Simulation summary

SrCaTi₂O₆ (I4̄2m), (100) surface, 5.5 Å thick film by DFT-r2SCAN → theoretical band gap Eg 3.64 eV